ωB97X-D3(BJ) gives the gas-phase reaction RuOF4 + CH3OH → RuO(CH3O)F3 + HF a 298 K reaction entropy at 1 bar of -13.7 J/(mol K) and a ΣZPE(products) − ΣZPE(reactants) of -4.8 kJ mol⁻¹.